DFT results

When an H atom (neighbours Ga at 1.58 Å (which has 4 O), Ga at 1.74 Å (4 O); nearest O at 2.38 and 2.39 Å) at an O vacancy holding one H (charge -1; as H on metal; the missing O was bonded to 3 Ga; nearest metals Ga at 1.6 Å, Ga at 1.8 Å, Ga at 2.5 Å, Ga at 3.4 Å and Ga at 3.6 Å) in a-In-Ga-O (cation ratio In:Ga = 1:5) is calculated with LAK on r²SCAN geometries (remark: such values missed their lab check, which had only other elements; a learned potential made the glass; metals trap two of the electrons, and in HSE06 such forms are almost never as stable as charge +1), the quadrupolar coupling C_Q(²H) is 0.116 MHz and the electric field gradient asymmetry parameter is 0.04.

When an H atom (of a hydroxyl; nearest O at 0.968 and 2.56 Å; its O has Zn at 2.01 Å (which has 4 O), Zn at 2.06 Å (4 O), Zn at 2.10 Å (4 O)) at interstitial H (charge +1; as a hydroxyl; nearest metals Zn at 2.6 Å, Zn at 2.6 Å, Zn at 2.7 Å, Zn at 3.1 Å and Ga at 3.4 Å) in a-Ga-Zn-O (cation ratio Ga:Zn = 1:5) is calculated with LAK on r²SCAN geometries (remark: such values missed their lab check, which had only other elements; a learned potential made the glass; includes a lasting rearrangement of the glass), the quadrupolar coupling C_Q(²H) is 0.293 MHz and the electric field gradient asymmetry parameter is 0.01.

When an H atom (neighbours Ga at 1.64 Å (which has 5 O), Ga at 2.02 Å (5 O); nearest O at 2.30 and 2.35 Å) at interstitial H (charge -1; as H on metal; nearest metals Ga at 1.6 Å, Ga at 2.0 Å, Ga at 2.7 Å, Ga at 2.9 Å and Ga at 2.9 Å) in glassy Ga₂O₃ is calculated with r²SCAN (remark: such values missed their lab check, which had only other elements; a learned potential made the glass; usually not the lowest form at this charge), the quadrupolar coupling C_Q(²H) is 0.049 MHz and the electric field gradient asymmetry parameter is 0.36.

We ran LAK on r²SCAN geometries on an H atom (neighbours Zn at 1.66 Å (which has 4 O), In at 1.93 Å (5 O); nearest O at 2.39 and 2.48 Å) at an O vacancy with one H 3.0 Å away (charge -1; as H on metal; the missing O was bonded to 1 In, 1 Ga and 1 Zn; the metals nearest to the vacant site are Zn at 1.6 Å, In at 2.0 Å, Ga at 2.5 Å, Zn at 3.1 Å and Zn at 3.5 Å) in a-InGaZnO₄ obtained at a quenching rate of 270 K ps⁻¹ (remark: such values missed their lab check, which had only other elements; a learned potential made the glass; it may ionize in a larger cell; metals trap two of the electrons, and in HSE06 such forms are almost never as stable as charge +1; includes a lasting rearrangement of the glass) and found that its quadrupolar coupling C_Q(²H) is -0.040 MHz and its electric field gradient asymmetry parameter is 0.59.

When an H atom (of a hydroxyl; nearest O at 0.986 and 1.68 Å; its O has Zn at 2.18 Å (which has 5 O), In at 2.24 Å (5 O), In at 2.25 Å (5 O)) at interstitial H (charge +1; as a hydroxyl; nearest metals Zn at 2.3 Å, Zn at 2.3 Å, Zn at 2.6 Å, In at 2.6 Å and In at 2.8 Å) in a-In-Zn-O (cation ratio In:Zn = 1:1) is calculated with LAK on r²SCAN geometries (remark: such values missed their lab check, which had only other elements; a learned potential made the glass), the quadrupolar coupling C_Q(²H) is 0.221 MHz and the electric field gradient asymmetry parameter is 0.03.

When an H atom (neighbours Ga at 1.56 Å (which has 3 O); nearest O at 2.75 and 2.75 Å) at an O vacancy holding two H (charge 0; as two H on metals; the missing O was bonded to 2 Ga and 1 Zn; nearest metals Ga at 2.0 Å, Zn at 2.0 Å, Ga at 2.3 Å, Ga at 3.2 Å and Ga at 3.2 Å) in a-Ga-Zn-O (cation ratio Ga:Zn = 2:1) is calculated with r²SCAN (remark: such values missed their lab check, which had only other elements; a learned potential made the glass), the quadrupolar coupling C_Q(²H) is 0.076 MHz and the electric field gradient asymmetry parameter is 0.03.

When an H atom (neighbours In at 1.81 Å (which has 4 O), In at 2.23 Å (5 O); nearest O at 2.47 and 2.49 Å) at interstitial H (charge -1; as H on metal; nearest metals In at 1.8 Å, In at 2.2 Å, In at 2.5 Å, Ga at 3.0 Å and Ga at 3.2 Å) in a-In-Ga-O (cation ratio In:Ga = 1:1) is calculated with LAK on r²SCAN geometries (remark: such values missed their lab check, which had only other elements; a learned potential made the glass; usually not the lowest form at this charge), the quadrupolar coupling C_Q(²H) is 0.042 MHz and the electric field gradient asymmetry parameter is 0.37.

When an H atom (of a hydroxyl; nearest O at 0.997 and 1.70 Å; its O has Zn at 2.03 Å (which has 5 O), Zn at 2.06 Å (4 O), In at 2.33 Å (6 O)) at interstitial H (charge +1; as a hydroxyl; nearest metals Zn at 2.4 Å, In at 2.5 Å, Zn at 2.5 Å, In at 2.6 Å and Zn at 2.7 Å) in amorphous In-Ga-Zn oxide (In:Ga:Zn = 1:1:4) is calculated with r²SCAN (remark: such values missed their lab check, which had only other elements; a learned potential made the glass; includes a lasting rearrangement of the glass), the quadrupolar coupling C_Q(²H) is 0.199 MHz and the electric field gradient asymmetry parameter is 0.09.

When an H atom (neighbours Zn at 1.60 Å (which has 2 O), Zn at 1.79 Å (4 O), Zn at 2.22 Å (3 O); nearest O at 2.30 and 2.31 Å) at an O vacancy with one H 2.3 Å away (charge -1; as H on metal; the missing O was bonded to 1 In and 4 Zn; the metals nearest to the vacant site are Zn at 1.5 Å, Zn at 1.7 Å, Zn at 2.0 Å, Zn at 2.4 Å and In at 2.4 Å) in a-In-Zn-O (cation ratio In:Zn = 1:5) is calculated with HSE06 on r²SCAN geometries (remark: such values missed their lab check, which had only other elements; a learned potential made the glass; it may ionize in a larger cell; metals trap two of the electrons, and in HSE06 such forms are almost never as stable as charge +1), the quadrupolar coupling C_Q(²H) is 0.054 MHz and the electric field gradient asymmetry parameter is 0.46.

We ran r²SCAN on an H atom (of a hydroxyl; nearest O at 0.979 and 1.97 Å; its O has Ga at 2.07 Å (which has 4 O), In at 2.20 Å (6 O), In at 2.26 Å (7 O)) at interstitial H (charge -1; as a hydroxyl; nearest metals Ga at 2.6 Å, Ga at 2.6 Å, In at 2.6 Å, Ga at 2.6 Å and In at 2.7 Å) in amorphous In-Ga-Zn-O (In:Ga:Zn = 3:2:1) (remark: such values missed their lab check, which had only other elements; a learned potential made the glass; it may ionize in a larger cell; metals trap two of the electrons, and in HSE06 such forms are almost never as stable as charge +1) and found that its quadrupolar coupling C_Q(²H) is 0.254 MHz and its electric field gradient asymmetry parameter is 0.04.

When an H atom (neighbours In at 1.73 Å (which has 3 O); nearest O at 2.89 and 2.91 Å) at an O vacancy holding one H (charge -1; as H on metal; the missing O was bonded to 3 In and 1 Zn; nearest metals Zn at 1.8 Å, In at 1.9 Å, Zn at 2.0 Å, In at 2.8 Å and In at 3.7 Å) in a-In-Zn-O (cation ratio In:Zn = 1:3) is calculated with r²SCAN (remark: such values missed their lab check, which had only other elements; a learned potential made the glass; it may ionize in a larger cell; metals trap two of the electrons, and in HSE06 such forms are almost never as stable as charge +1; includes a lasting rearrangement of the glass), the quadrupolar coupling C_Q(²H) is 0.062 MHz and the electric field gradient asymmetry parameter is 0.10.

When an H atom (of a hydroxyl; nearest O at 1.009 and 1.53 Å; its O has Zn at 2.17 Å (which has 4 O), In at 2.20 Å (5 O), In at 2.34 Å (3 O)) at interstitial H (charge -1; as a hydroxyl; nearest metals Zn at 2.2 Å, In at 2.4 Å, In at 2.5 Å, In at 2.7 Å and In at 3.1 Å) in amorphous In-Zn oxide (In:Zn = 5:1) is calculated with r²SCAN (remark: such values missed their lab check, which had only other elements; a learned potential made the glass; the structure isn't a minimum in HSE06; it may ionize in a larger cell; metals trap two of the electrons, and in HSE06 such forms are almost never as stable as charge +1; includes a lasting rearrangement of the glass), the quadrupolar coupling C_Q(²H) is 0.170 MHz and the electric field gradient asymmetry parameter is 0.02.